Computed values

When hexagonal Mg2LaZnP3 [P63/mmc] is calculated with PBEsol, the computed bandgap is 0.49 eV.

We ran MEAM (force field) on Fe2Co [P-3m1] (+1.2% biaxial strain in the (0001) plane) and found that its strain energy per atom is 4.297 meV/atom and its mean in-plane stress σ∥ (positive = tensile) is 4.854 GPa.